Simulation summary

According to DD-PBE0 on HSE06 geometries, a complex of a nitrogen-on-oxygen substitution and a nitrogen-on-oxygen substitution (N_O–N_O) in rutile SnO₂ (space group #136) (charge +2, spin 1, about C1 symmetry, nucleus: Sn with 5 O at 2.00 to 2.06 Å and 1 N at 2.26 Å, 3.17 Å from the atom with the most spin) has a Voronoi spin population of the atom of 0.028 electrons. According to r2SCAN on HSE06 geometries, a complex of a magnesium-on-aluminum substitution and a silicon-on-aluminum substitution (Mg_Al–Si_Al) in wurtzite AlN (space group #186) (charge +1, spin 1/2, about C1 symmetry, nucleus: N with 4 Al at 1.89 to 1.90 Å, 2.91 Å from the atom with the most spin) has a quadrupolar coupling constant C_Q for nitrogen-14 of 0.41 MHz and a Voronoi spin population of the atom of 0.063 electrons. According to transition-state theory on r2SCAN+rVV10, the reaction Hf-O + H2 → Hf-H + H-O of one molecule with one Hf-O bond in non-crystalline Hf₂Si₂O₅N₂ (at one 2.33 Å bond picked as typical, with the attacked Hf bonded to 5 O and 2 N, and the leaving O to 1 Si and 2 Hf at angles of 87° and 108° to the bond) (remark: not checked against measurements; a learned potential made the glass; the search is unsure in glasses with a metal; the attacked bond doesn't fully break; no tunnelling or back reaction) has a log10 of the reaction rate per bond in s⁻¹ at 400 °C, in equilibrium with the gas at 1 bar of -6.9 and a log10 of the reaction rate per bond in s⁻¹ at 900 °C, in equilibrium with the gas at 1 bar of -1.3. According to r²SCAN, an O atom (bonded to 2 In, 1 Ga and 1 Zn; to 2 In and 2 Ga without the defect; 3.62 Å from the defect) at an O vacancy (charge 0; the missing O was bonded to 1 In, 1 Ga and 1 Zn; nearest metals Ga at 1.7 Å, Zn at 1.7 Å, In at 2.9 Å, Ga at 3.1 Å and Ga at 3.2 Å) in In-Ga-Zn oxide (amorphous, 1:2:1 metal atomic ratio) (remark: such values missed their lab check; a learned potential made the glass; includes a lasting rearrangement of the glass) has a NQCC C_Q for ¹⁷O of -2.50 MHz and an EFG asymmetry parameter η of 0.22. According to r2SCAN+rVV10, the band of the antisymmetric C-H stretch of CH3 bonded to C (mixed with the symmetric C-H stretch of CH2 bonded to C and Ir; 2 modes per cell) at the reacting site before the step Et* + H* → C2H6 (earlier: C2H6 dissociates at a bond to H) on pristine Ir(111) slab (1.0 nm² cell) has a mean internuclear distance r of the bonds taking part in the stretch of 1.099 Å, a Cartesian force constant of the bonded pair projected onto the bond axis of 28.1 eV/Å² and a weight of the assigned motion in the band of 78 %. At the r²SCAN level, H_O (one H on an O site) in amorphous In-Si-Zn oxide with In:Si:Zn = 3:1:2 (charge -1, with H bonded to Si at 1.49 Å, In at 2.02 Å, and 2.43 Å from the nearest O) (remark: a learned potential made the glass; this method's wavenumbers just missed their lab check) shows an ω_max of H (harmonic) of 2176 cm^-1 and a q_Bader(H) of -0.72 e. At the r²SCAN level, Mn substituting for Si at the coincidence interface of Si-terminated NiSi2(111) with Ti-terminated TiN(111) (substituting for Si 2.6 Å from the interface plane, one solute atom per 0.88 nm², matched at 7:12 surface cells, rotated by 10.9°, TiN strained by -2.8% and -2.8%) (remark: not checked against measurements; an idealized interface, with no sites tried inside the TiN) shows an E_seg vs. substitutional solute in bulk NiSi₂ (E_seg < 0: segregation favored) of 0.38 eV. At the r²SCAN level, an extra Sb atom in amorphous sp²-bonded BN (charge +3, mean over cells' lowest sites) (remark: this method missed its lab check; the glass is a bond-switching model) shows a nearest-neighbour distance from Sb of 2.03 Å. At the HSE level, B on Si's site with added H near the interface of HfO2 on Si(001) (8.6 Å into the Si from interface 1, the upper (001) face of Si against HfO2) (remark: one site in one model) shows a net spin magnetic moment in charge state -1 of 1 μB and a largest Hirshfeld-projected spin on any one atom, an Si atom, charge state -1 of 0.23 μB. At the DD-PBE0 on r2SCAN geometries level, tin interstitial in amorphous Ta₂O₅ (charge +2, mean over cells) (remark: not checked against measurements; a learned potential made the glass) shows a ΔE‡ for 10 Å migration from the lowest-energy site of 2.79 eV. According to HISS, Fe on Ga's site with added H near the interface of Al2O3 on GaN(0001) (3.4 Å into the GaN from interface 1, the Ga face, (0001), of GaN against Al2O3) (remark: one site in one model; shallow levels aren't counted; the passivant doesn't stay bonded at the defect; its depth differs with its charge) has an equilibrium charge state with E_F = E_VBM of GaN of 1 e and a lowest-energy charge state with the Fermi level at the GaN CBM of 0.00 e. According to HSE, a complex of a silicon-on-hafnium substitution and interstitial oxygen (Si_Hf–Oᵢ) in ferroelectric orthorhombic HfO₂ (charge +1, spin 1/2, about C1 symmetry, nucleus: O with 3 Hf at 1.99 to 2.07 Å, 2.38 Å from the atom with the most spin) (remark: the electron may be partly the host's own) has a smallest-magnitude principal value of the ¹⁷O hyperfine tensor of -1.76 MHz, a principal component of A(¹⁷O) with the second-largest magnitude of -1.80 MHz, an oxygen-17 hyperfine interaction tensor eigenvalue farthest from zero of -19.3 MHz and a core-polarization contribution to the ¹⁷O isotropic hyperfine coupling constant of 4.49 MHz. According to r²SCAN, a Si dangling bond (backed by three Si, a centre of the Pb family) near the interface of Si(001)/SiO₂ system (0.9 Å into the Si from interface 1, total charge 0, reaction: Si-F + H2O → Si-OH + HF) (remark: one path at one site in one model; the products have a lower arrangement; not checked against measurements) has a product-state energy referenced to the isolated neutral passivated defect and gaseous H₂O of 0.27 eV. According to rev-vdW-DF2, the surface reaction SiBr₂CH₃* → SiBrCH₃* + Br* over ZrSi₂(021), Si-terminated, axes c < a < b (remark: this method missed its lab check; the saddle has no imaginary mode on a rigid slab; further bonds break past the saddle) has a forward barrier E_a,fwd, referenced to the adsorbed reactant of 0.24 eV. At the r2SCAN+rVV10//rev-vdW-DF2 level, *MoI₄ → *MoI₃ + *I on Mo(110) predosed with oxygen to 10.7 atoms nm⁻² (1.12 nm² cell) (remark: the same calculation in rev-vdW-DF2 missed its lab check on clean surfaces' barriers; the layer has a lower arrangement that the search missed; the saddle has no imaginary mode on a rigid slab; the layer rearranges into a higher form than its reference, and a lower one may exist) shows an E_TS relative to the gas-phase reactant of -2.59 eV. At the PBEsol + non-self-consistent spin-orbit coupling on rescaled r2SCAN geometries level, a freestanding 0.8-nm-thick (10-10)-oriented thin film of trigonal Pd₂Al₃ (space group #164) (7 atomic layers, both faces Al-terminated, 300 K, current along [1-210]) (remark: not checked against measurements) shows a G_ball/W of 4.52 G₀/nm, a Sharvin conductance per unit cross section G_Sh/A of 0.437 ×10¹⁵ S/m², a ballistic conductance per area normalized to the bulk value of 0.787 and a fraction of bulk conductivity at the same constant scattering time of 0.583. According to PBEsol on r2SCAN+rVV10 geometries, a freestanding (101)-oriented Hf₀.₅Zr₀.₅O₂ thin film 6 cation layers thick, cut from the ferroelectric orthorhombic Pca2_1 phase (polar axis c, Hf and Zr in alternate planes, with 1 × (F⁻ added on the positive face and O replaced by F on the negative face) per 37 Å² cell) (remark: not checked against measurements; the bare film is only metastable) has a reaction energy ΔE_r of the bare film with HF, releasing H₂O, per pair of charges placed on the faces (negative if exothermic) of -3.780 eV. At the r2SCAN with a full core hole level, an O atom (of a hydroxyl; neighbours Ga at 1.93 Å (which has 5 O), In at 2.30 Å (6 O); H at 0.967 Å; 0.97 Å from the defect) at interstitial H (charge +1; as a hydroxyl; nearest metals Ga at 2.4 Å, In at 2.8 Å, Ga at 2.8 Å, Ga at 3.0 Å and In at 3.1 Å) in In-Ga-Zn oxide (amorphous, 1:4:1 metal atomic ratio) (1 eV broadening, energy scale calibrated to ZnO's measured peak) (remark: such values missed their lab check; a learned potential made the glass) shows a X-ray absorption onset E_onset at the O K edge (0.25 Mb criterion) of 533.55 eV, a center of gravity of the O K-edge absorption from 528 to 548 eV of 539.16 eV, a photon energy of the 1st of 4 absorption maxima at the oxygen K edge of 535.1 eV, an O K-edge absorption peak energy (2nd of 4 peaks) of 538.5 eV, a photon energy at the 3rd of 4 O K-edge absorption maxima of 540.2 eV and an energy of the 4th of 4 peaks in the oxygen K-edge X-ray absorption spectrum of 546.1 eV. According to HSE, an interstitial iron atom (Feᵢ) in β-Si₃N₄ (space group #176) (neutral, 2 unpaired electrons) has an on-site force constant of Fe along the softest direction of 2.6 eV/Å², a middle eigenvalue of the on-site force-constant matrix of Fe of 2.6 eV/Å² and an on-site force constant of Fe along the stiffest direction of 2.7 eV/Å². At the RPBE//rev-vdW-DF2 level, the step 1,3-cyclohexadiene* → cyclo[CH₂CHCHCHCHCH]* + H* on Rh(111) bearing a precoverage of 9.9 F atoms per nm² (1.01 nm² cell, chd: 1,3-cyclohexadiene) shows a forward barrier E_a,fwd, referenced to the adsorbed reactant of 0.14 eV. At the PBEsol on r2SCAN geometries level, antimony diffusion via vacancies in cubic Nb (space group #229) (on Nb's site, paired with a vacancy of Nb) (remark: the same calculation in r2SCAN missed its lab check on differences between solutes) shows a Q with thermal equilibrium vacancies of 3.24 eV and an activation energy for diffusion with a frozen-in vacancy concentration of 0.38 eV. At the HSE level, a nitrogen-on-oxygen substitution (N_O) in α-Ga₂O₃ (charge +5, N relaxed off the site, like an interstitial beside a vacancy) (remark: its small supercell probably lowers the symmetry) shows an on-site force constant of N along the softest direction of 5.7 eV/Å², a middle eigenvalue of the on-site force-constant matrix of N of 56.3 eV/Å² and an on-site force constant of N along the stiffest direction of 61.4 eV/Å². At the harmonic transition-state theory on optB88-vdW//rev-vdW-DF2 level, the dissociation step Al(CH₃)₂Cl(ad) → Al(CH₃)Cl(ad) + CH₃(ad) on Al/Sc-terminated Al₃Sc(111) precovered with 10.3 × 10¹⁴ Sc atoms/cm² (1.16 nm² cell) (remark: the same calculation in rev-vdW-DF2 missed its lab check on clean surfaces' barriers; the surface itself rearranges; the program warned about an electronic state; an adsorbed state may be short-lived; it may split as it lands; the barrier may be too high, as the path starts above the reactants' lowest state; may be too fast, as any rise to the separated fragments isn't counted) shows a decadic logarithm of the forward rate coefficient in s⁻¹ at 200 °C of 6.3, a decadic logarithm of the forward rate coefficient in s⁻¹ at 300 °C of 7.6 and a decadic logarithm of the forward rate coefficient in s⁻¹ at 400 °C of 8.4. According to DD-PBE0 on r2SCAN geometries, an extra Sr atom in amorphous SiBCN with 8% H (mean over cells' lowest sites) (remark: not checked against measurements; the glass is a bond-switching model; the guest binds to a flaw of the glass in some cells; a charge between them is left out, as it didn't stay on the guest) has an E(+2/0) - E_VBM of 1.65 eV.